Relaxed structures from a DFT study of Ga on Si's site at the Si core of the 90° Shockley partial in SiC (F-43m)

They can include metastable forms and reference structures, such as a clean host or a free molecule. Learned potentials proposed many of the starting structures, and made any amorphous part.

The defect in the dipole's cell (C288GaSi287, charge +1), relaxed in r2SCAN:
576
Lattice="15.0888 -15.1411 0.0158 16.9147 15.1411 -0.0209 0 0 12.3218" pbc="T T T"
C 15.715 -12.928 0.012
Si 17.461 -12.283 0.015
C 12.056 -10.419 0.012
C 17.397 -10.397 0.01
Si 13.837 -9.782 0.011
C 8.443 -7.886 0.018
C 13.824 -7.886 0.007
Si 10.242 -7.25 0.006
Si 15.608 -7.257 0.006
C 15.644 -5.365 0.003
C 20.927 -5.376 0.004
Si 22.701 -4.783 0.021
Si 6.609 -4.697 0.014
C 22.754 -2.898 0.022
C 27.849 -2.917 0.007
C 6.549 -2.797 0.009
Si 2.886 -2.196 0.014
C 2.634 -0.308 0.034
C 14.271 -0.316 -0.001
Si 0.819 0.321 0.005
Si 6.088 0.388 0.011
C 16.267 2.21 -0.006
C 27.27 2.155 0.006
Si 29.046 2.826 -0.005
C 18.149 4.733 -0.001
C 23.548 4.68 0.029
C 12.846 4.752 0
Si 25.352 5.326 0.005
Si 14.622 5.373 -0.002
Si 19.949 5.355 0.004
C 9.341 7.245 -0.004
C 14.631 7.249 0.004
C 19.967 7.254 0.002
Si 11.104 7.855 0.018
Si 16.399 7.886 -0.002
Si 21.758 7.886 0.008
C 11.083 9.716 0.046
C 16.365 9.773 -0.004
C 21.738 9.792 -0.002
Si 12.83 10.356 0.004
Si 18.132 10.408 -0.007
C 18.04 12.298 -0.013
Si 14.474 12.907 -0.017
Si 23.544 2.754 0.065
Si 24.525 -2.323 0.169
C 25.058 -0.5 0.606
C 26.593 -0.494 1.316
Ga 8.516 0.5 1.435
C 13.056 -12.938 1.547
C 14.74 -10.408 1.55
C 20.032 -10.362 1.534
Si 16.506 -9.772 1.549
C 11.131 -7.893 1.549
C 16.492 -7.885 1.545
C 21.775 -7.873 1.539
Si 12.93 -7.26 1.548
Si 23.546 -7.288 1.549
Si 18.261 -7.249 1.544
C 12.965 -5.356 1.546
C 18.292 -5.368 1.542
Si 20.067 -4.75 1.544
Si 9.364 -4.68 1.518
Si 14.772 -4.736 1.543
C 20.149 -2.867 1.537
C 9.402 -2.751 1.466
C 14.874 -2.84 1.542
Si 11.29 -2.186 1.515
Si 16.694 -2.208 1.535
C 22.171 -0.381 1.487
C 11.597 -0.288 1.535
C 16.926 -0.32 1.521
Si 13.464 0.348 1.535
Si 18.759 0.311 1.494
Si 30.179 0.31 1.512
C 3.268 2.231 1.537
C 13.619 2.223 1.533
C 18.954 2.199 1.525
C 8.416 2.419 1.506
Si 20.793 2.804 1.531
Si 4.984 2.913 1.526
Si 15.417 2.853 1.534
C 15.486 4.735 1.538
C 20.843 4.708 1.541
C 26.244 4.662 1.54
C 10.218 4.789 1.535
Si 6.694 5.415 1.513
Si 11.982 5.382 1.546
Si 17.272 5.369 1.538
C 17.289 7.258 1.539
Si 13.747 7.873 1.546
Si 19.072 7.891 1.54
C 13.716 9.748 1.547
C 19.046 9.788 1.536
Si 15.465 10.395 1.536
Si 20.827 10.43 1.537
C 15.376 12.28 1.524
Si 17.115 12.929 1.525
C 16.896 14.82 1.519
Si 14.817 -12.297 1.552
Si 11.132 -9.81 1.553
Si 7.544 -7.24 1.561
C 23.543 -5.442 1.557
C 7.55 -5.306 1.552
Si 25.293 -4.836 1.624
C 3.84 -2.809 1.558
Si 21.925 -2.271 1.551
Si 26.968 -2.329 1.554
Si 5.63 -2.149 1.572
C 5.38 -0.251 1.607
Si 3.494 0.349 1.562
Si 26.27 2.724 1.552
Si 10.171 2.942 1.552
Si 22.653 5.325 1.567
C 11.988 7.242 1.554
C 22.666 7.249 1.55
C 25.265 -2.994 1.714
C 24.383 2.106 1.656
Si 23.921 0.232 1.868
C 29.284 -0.338 3.011
Si 21.339 0.269 3.015
Si 27.405 0.263 2.963
C 15.719 -12.928 3.09
Si 17.466 -12.285 3.096
C 12.052 -10.426 3.09
C 17.396 -10.402 3.089
Si 13.835 -9.786 3.088
Si 19.148 -9.756 3.085
C 8.442 -7.89 3.098
C 13.824 -7.89 3.086
C 19.132 -7.885 3.083
Si 15.608 -7.259 3.085
Si 20.894 -7.266 3.082
Si 10.237 -7.242 3.087
C 15.645 -5.368 3.081
C 20.903 -5.411 3.084
C 10.256 -5.314 3.077
Si 22.67 -4.842 3.09
Si 12.076 -4.711 3.084
Si 17.432 -4.736 3.08
Si 6.653 -4.65 3.1
C 22.676 -3.017 3.087
C 27.852 -2.903 3.101
C 12.15 -2.802 3.081
C 17.533 -2.848 3.075
C 6.653 -2.678 3.103
Si 2.875 -2.199 3.091
Si 14.01 -2.202 3.079
Si 19.325 -2.223 3.073
Si 8.603 -2.143 3.065
C 2.64 -0.306 3.086
C 9.124 -0.346 3.078
C 14.244 -0.312 3.084
C 19.542 -0.335 3.051
Si 0.83 0.323 3.07
Si 16.086 0.325 3.068
Si 10.833 0.352 3.128
C 11.003 2.234 3.071
C 16.271 2.21 3.069
C 21.655 2.156 3.094
C 27.245 2.161 3.065
C 5.819 2.362 3.083
Si 18.081 2.841 3.068
Si 29.035 2.815 3.061
Si 12.777 2.859 3.083
Si 7.563 2.992 3.05
C 12.841 4.734 3.082
C 18.153 4.733 3.075
C 23.544 4.678 3.129
C 7.569 4.833 3.062
Si 25.352 5.322 3.088
Si 9.338 5.408 3.076
Si 14.615 5.365 3.081
Si 19.954 5.356 3.081
C 14.628 7.244 3.084
C 9.339 7.257 3.081
C 19.975 7.262 3.08
Si 11.108 7.851 3.101
Si 16.397 7.883 3.08
Si 21.771 7.9 3.086
C 11.093 9.701 3.128
C 16.363 9.77 3.076
C 21.764 9.825 3.079
Si 12.829 10.359 3.093
Si 18.128 10.406 3.074
C 18.034 12.296 3.065
Si 14.469 12.916 3.056
Si 6.017 0.518 3.227
Si 23.533 2.755 3.185
Si 24.358 -2.347 3.266
C 23.844 -0.513 3.731
Si 8.11 0.511 4.332
C 22.303 -0.501 4.402
C 26.737 -0.381 4.548
C 13.041 -12.942 4.623
Si 14.81 -12.303 4.629
C 14.736 -10.412 4.63
C 20.026 -10.357 4.637
Si 11.151 -9.788 4.631
Si 16.503 -9.775 4.629
C 11.141 -7.881 4.625
C 16.489 -7.888 4.626
C 21.774 -7.866 4.627
Si 12.935 -7.254 4.624
Si 18.258 -7.253 4.623
Si 23.545 -7.277 4.637
Si 7.543 -7.242 4.64
C 12.97 -5.354 4.618
C 18.287 -5.374 4.622
C 23.545 -5.425 4.643
C 7.55 -5.312 4.638
Si 20.06 -4.763 4.621
Si 9.367 -4.687 4.638
Si 14.774 -4.733 4.619
C 20.134 -2.89 4.617
C 3.813 -2.833 4.627
C 9.407 -2.769 4.647
C 14.878 -2.84 4.612
Si 21.907 -2.327 4.609
Si 26.963 -2.272 4.631
Si 5.58 -2.153 4.635
Si 16.694 -2.206 4.612
C 16.921 -0.319 4.605
Si 3.423 0.337 4.649
Si 13.432 0.339 4.647
Si 18.735 0.316 4.593
Si 30.158 0.307 4.571
C 3.253 2.23 4.628
C 13.632 2.22 4.616
C 18.941 2.205 4.611
C 8.43 2.329 4.571
Si 15.419 2.849 4.614
Si 20.772 2.818 4.618
Si 26.341 2.803 4.638
Si 4.971 2.917 4.632
Si 10.186 2.912 4.61
C 15.49 4.734 4.618
C 20.836 4.718 4.625
C 26.28 4.707 4.623
C 10.212 4.773 4.61
Si 22.646 5.336 4.649
Si 6.69 5.42 4.606
Si 11.981 5.375 4.626
Si 17.273 5.365 4.617
C 11.987 7.238 4.637
C 17.289 7.255 4.619
C 22.663 7.254 4.631
Si 13.748 7.869 4.626
Si 19.07 7.885 4.62
C 13.718 9.742 4.627
C 19.039 9.779 4.614
Si 15.465 10.396 4.615
Si 20.817 10.418 4.617
C 15.374 12.285 4.602
Si 17.115 12.93 4.603
C 16.897 14.823 4.584
Si 25.302 -4.824 4.682
C 25.28 -2.973 4.739
Si 11.292 -2.163 4.652
C 5.175 -0.284 4.686
C 11.596 -0.274 4.692
C 24.557 2.14 4.741
Si 24.99 0.258 4.953
C 7.805 -0.291 6.006
Si 21.511 0.26 6.044
Si 8.319 -2.152 6.111
Si 19.335 -2.219 6.148
C 19.627 -0.336 6.095
C 29.367 -0.341 6.127
Si 16.094 0.323 6.144
Si 27.571 0.261 6.082
C 21.687 2.158 6.135
Si 7.579 2.945 6.118
C 7.573 4.798 6.135
Si 9.339 5.395 6.149
C 18.035 12.297 6.148
Si 14.475 12.907 6.144
C 15.709 -12.928 6.173
Si 17.455 -12.284 6.177
C 12.056 -10.42 6.172
C 17.393 -10.397 6.171
Si 13.837 -9.783 6.171
Si 19.143 -9.737 6.167
C 8.444 -7.888 6.18
C 13.824 -7.886 6.166
C 19.135 -7.865 6.165
Si 10.244 -7.253 6.169
Si 15.608 -7.256 6.165
Si 20.902 -7.244 6.165
C 15.644 -5.364 6.161
C 20.926 -5.374 6.167
C 10.277 -5.344 6.159
Si 22.7 -4.782 6.182
Si 6.601 -4.703 6.176
Si 12.092 -4.725 6.161
Si 17.432 -4.733 6.16
C 22.753 -2.898 6.183
C 27.849 -2.917 6.168
C 6.526 -2.81 6.174
C 12.198 -2.831 6.155
C 17.535 -2.843 6.154
Si 2.878 -2.198 6.176
Si 14.034 -2.202 6.156
C 2.623 -0.31 6.196
C 14.3 -0.317 6.153
Si 0.815 0.321 6.167
Si 6.039 0.362 6.197
C 16.275 2.211 6.153
C 27.27 2.155 6.167
C 5.87 2.258 6.154
C 11.071 2.348 6.153
Si 18.078 2.844 6.151
Si 23.544 2.754 6.225
Si 29.046 2.825 6.156
Si 12.823 2.902 6.157
C 18.151 4.733 6.159
C 23.548 4.679 6.189
C 12.866 4.766 6.163
Si 25.352 5.325 6.167
Si 14.629 5.38 6.161
Si 19.949 5.354 6.164
C 9.339 7.246 6.157
C 14.636 7.256 6.165
C 19.966 7.252 6.163
Si 11.104 7.856 6.179
Si 16.401 7.889 6.16
Si 21.756 7.883 6.169
C 11.083 9.716 6.207
C 16.366 9.774 6.157
C 21.732 9.786 6.16
Si 12.83 10.356 6.165
Si 18.13 10.408 6.155
Si 24.525 -2.323 6.33
Si 10.915 0.502 6.286
C 25.058 -0.5 6.767
Si 8.815 0.51 7.332
C 26.593 -0.494 7.477
C 9.416 -2.74 7.617
C 22.169 -0.38 7.647
C 8.447 2.322 7.636
C 13.055 -12.938 7.71
Si 14.815 -12.298 7.714
C 14.739 -10.408 7.711
C 20.027 -10.363 7.695
Si 11.133 -9.812 7.714
Si 16.504 -9.771 7.711
C 11.133 -7.896 7.71
C 16.49 -7.884 7.706
C 21.773 -7.874 7.7
Si 12.931 -7.262 7.708
Si 23.544 -7.288 7.71
Si 7.546 -7.238 7.721
Si 18.259 -7.247 7.705
C 12.97 -5.36 7.705
C 18.29 -5.365 7.702
C 23.542 -5.442 7.718
C 7.553 -5.303 7.711
Si 9.371 -4.674 7.673
Si 14.774 -4.735 7.703
Si 20.065 -4.748 7.705
C 20.147 -2.864 7.697
C 3.829 -2.816 7.72
C 14.881 -2.84 7.7
Si 21.924 -2.27 7.712
Si 26.968 -2.329 7.715
Si 11.34 -2.161 7.678
Si 16.698 -2.205 7.694
Si 5.611 -2.149 7.734
C 11.766 -0.304 7.727
C 16.939 -0.318 7.678
Si 3.479 0.344 7.731
Si 13.507 0.328 7.701
Si 18.763 0.313 7.654
Si 30.179 0.31 7.675
C 3.259 2.229 7.699
C 13.647 2.219 7.696
C 18.958 2.2 7.686
Si 26.27 2.723 7.713
Si 20.794 2.805 7.692
Si 4.976 2.909 7.682
Si 15.426 2.852 7.695
Si 10.196 2.954 7.68
C 15.494 4.737 7.7
C 20.845 4.709 7.703
C 26.244 4.662 7.701
C 10.218 4.799 7.698
Si 22.654 5.326 7.728
Si 6.69 5.413 7.672
Si 11.988 5.386 7.701
Si 17.275 5.369 7.699
C 11.989 7.245 7.715
C 22.668 7.25 7.711
C 17.291 7.259 7.701
Si 13.749 7.875 7.706
Si 19.072 7.89 7.701
C 13.716 9.75 7.709
C 19.043 9.786 7.698
Si 15.466 10.396 7.697
Si 20.823 10.427 7.698
C 15.376 12.28 7.686
Si 17.114 12.929 7.687
C 16.897 14.82 7.684
Si 25.293 -4.836 7.785
C 5.328 -0.26 7.784
C 24.383 2.106 7.817
C 25.265 -2.994 7.875
Si 23.92 0.232 8.028
C 9.114 -0.279 9.047
Si 27.405 0.263 9.125
Si 19.146 -9.756 9.244
C 13.824 -7.891 9.248
C 19.13 -7.884 9.244
Si 15.608 -7.258 9.246
Si 20.892 -7.266 9.241
Si 10.239 -7.243 9.245
C 15.645 -5.367 9.243
C 20.902 -5.41 9.244
C 10.262 -5.315 9.232
Si 12.085 -4.719 9.241
Si 17.431 -4.735 9.242
C 22.676 -3.017 9.248
C 12.172 -2.817 9.243
C 17.533 -2.846 9.238
Si 14.03 -2.201 9.241
Si 19.325 -2.221 9.236
Si 8.608 -2.111 9.186
C 19.543 -0.333 9.215
C 29.283 -0.338 9.174
Si 0.83 0.322 9.239
Si 16.116 0.324 9.235
Si 21.34 0.27 9.178
Si 10.876 0.35 9.208
C 11.014 2.237 9.213
C 16.281 2.212 9.235
C 27.245 2.161 9.226
C 5.82 2.354 9.231
Si 18.087 2.843 9.231
Si 29.035 2.815 9.223
Si 12.788 2.86 9.224
Si 7.568 2.962 9.177
C 12.844 4.736 9.24
C 18.157 4.735 9.237
C 7.575 4.812 9.204
Si 25.353 5.322 9.248
Si 9.337 5.407 9.23
Si 14.618 5.366 9.238
Si 19.957 5.358 9.242
C 14.629 7.245 9.244
C 9.337 7.256 9.242
C 19.977 7.264 9.241
Si 16.397 7.883 9.24
Si 21.773 7.903 9.247
C 16.363 9.77 9.238
C 21.767 9.828 9.238
Si 18.128 10.406 9.235
C 18.033 12.296 9.228
Si 14.469 12.916 9.218
C 15.718 -12.928 9.254
Si 17.465 -12.286 9.257
C 12.052 -10.427 9.252
C 17.395 -10.402 9.251
Si 13.835 -9.787 9.25
C 8.443 -7.889 9.259
Si 22.669 -4.842 9.251
Si 6.657 -4.644 9.256
C 27.851 -2.903 9.263
C 6.657 -2.671 9.255
Si 2.874 -2.2 9.254
C 2.639 -0.307 9.261
C 14.308 -0.314 9.251
C 21.656 2.157 9.256
Si 23.533 2.755 9.346
C 23.545 4.679 9.29
Si 11.107 7.851 9.26
C 11.092 9.701 9.289
Si 12.829 10.359 9.254
Si 24.358 -2.347 9.427
Si 6.028 0.506 9.365
C 23.844 -0.513 9.891
Si 8.136 0.528 10.384
C 22.303 -0.501 10.564
C 26.736 -0.382 10.709
Si 30.157 0.307 10.734
C 8.426 2.336 10.71
Si 10.17 2.912 10.731
C 16.896 14.822 10.749
C 13.042 -12.941 10.785
Si 14.811 -12.303 10.792
C 14.736 -10.412 10.792
C 20.03 -10.358 10.793
Si 11.151 -9.787 10.792
Si 16.503 -9.775 10.79
C 11.141 -7.879 10.786
C 16.489 -7.888 10.787
C 21.775 -7.87 10.78
Si 12.936 -7.255 10.787
Si 18.258 -7.253 10.784
Si 23.546 -7.278 10.797
Si 7.545 -7.239 10.799
C 12.972 -5.356 10.782
C 18.286 -5.374 10.783
C 23.545 -5.425 10.804
C 7.554 -5.305 10.795
Si 20.06 -4.763 10.782
Si 25.302 -4.824 10.843
Si 9.371 -4.681 10.782
Si 14.775 -4.735 10.783
C 20.134 -2.89 10.779
C 3.822 -2.828 10.788
C 9.421 -2.754 10.775
C 14.882 -2.842 10.781
Si 21.907 -2.327 10.77
Si 26.962 -2.273 10.792
Si 5.595 -2.152 10.794
Si 11.302 -2.191 10.792
Si 16.698 -2.206 10.779
C 11.606 -0.296 10.79
C 16.931 -0.318 10.779
Si 3.442 0.34 10.816
Si 13.482 0.343 10.775
Si 18.741 0.316 10.762
C 3.262 2.23 10.788
C 13.625 2.221 10.775
C 18.944 2.205 10.776
Si 20.774 2.82 10.781
Si 26.34 2.804 10.799
Si 4.98 2.918 10.781
Si 15.423 2.852 10.772
C 15.488 4.735 10.779
C 20.838 4.72 10.787
C 26.28 4.708 10.784
C 10.212 4.768 10.766
Si 22.647 5.338 10.81
Si 6.694 5.415 10.754
Si 11.977 5.374 10.778
Si 17.274 5.367 10.778
C 11.986 7.236 10.797
C 17.289 7.256 10.78
C 22.665 7.257 10.792
Si 13.747 7.868 10.785
Si 19.072 7.887 10.781
C 13.718 9.741 10.788
C 19.042 9.781 10.775
Si 15.465 10.396 10.776
Si 20.821 10.421 10.776
C 15.375 12.285 10.764
Si 17.115 12.93 10.765
C 25.279 -2.973 10.9
C 5.212 -0.282 10.852
C 24.557 2.14 10.902
Si 24.99 0.258 11.114
C 7.986 -0.305 12.074
Si 21.513 0.26 12.207
Si 27.57 0.262 12.243
Si 19.147 -9.739 12.326
C 19.137 -7.867 12.325
Si 20.905 -7.247 12.323
C 10.272 -5.336 12.316
Si 12.089 -4.728 12.322
Si 17.432 -4.735 12.323
C 12.186 -2.827 12.319
C 17.536 -2.845 12.319
Si 8.357 -2.157 12.253
Si 14.028 -2.209 12.32
Si 19.337 -2.22 12.311
C 19.63 -0.337 12.261
C 29.365 -0.341 12.288
Si 16.09 0.323 12.311
Si 11.068 0.501 12.313
C 21.687 2.157 12.297
C 5.881 2.267 12.309
C 11.007 2.303 12.306
Si 18.077 2.844 12.313
Si 12.809 2.894 12.313
Si 7.586 2.963 12.273
C 7.574 4.811 12.286
Si 9.34 5.394 12.308
